Calculated properties

Formula & Symmetry & Theory & Result \\
\hline
Zr$_{6}$IrPt & I4/mmm & r2SCAN & interband ε2 (3 eV) 12; interband ε2 (5 eV) 10 \\
Ru$_{2}$Rh & Cmcm & r2SCAN & interband ε2 (3 eV) 32; interband ε2 (5 eV) 7.5 \\
Ba$_{2}$AuZn$_{3}$Ge$_{4}$ & P-4m2 & r2SCAN & interband ε2 (3 eV) 15; interband ε2 (5 eV) 7.0 \\
SrNiAl$_{9}$ & P6$_{3}$/mmc & r2SCAN & interband ε2 (0.5 eV) 68; interband ε2 (0.75 eV) 73; interband ε2 (1 eV) 56; interband ε2 (1.25 eV) 58; interband ε2 (1.5 eV) 48; interband ε2 (2 eV) 37 \\
Ca$_{5}$ScAg$_{6}$ & Cmmm & r2SCAN & interband ε2 (3 eV) 3.4; interband ε2 (5 eV) 3.2 \\
Ni$_{2}$IrTe$_{4}$ & C2/m & r2SCAN & interband ε2 (0.5 eV) 85; interband ε2 (0.75 eV) 58; interband ε2 (1 eV) 40; interband ε2 (1.25 eV) 29; interband ε2 (1.5 eV) 23; interband ε2 (2 eV) 16 \\
Sc$_{6}$Cu$_{5}$In & Cmmm & r2SCAN & interband ε2 (0.5 eV) 74; interband ε2 (0.75 eV) 26; interband ε2 (1 eV) 13; interband ε2 (1.25 eV) 10; interband ε2 (1.5 eV) 10; interband ε2 (2 eV) 9.2 \\
La$_{2}$Ag$_{2}$Sn$_{3}$ & Cmcm & r2SCAN & interband ε2 (0.5 eV) 37; interband ε2 (0.75 eV) 27; interband ε2 (1 eV) 19; interband ε2 (1.25 eV) 20; interband ε2 (1.5 eV) 23; interband ε2 (2 eV) 21 \\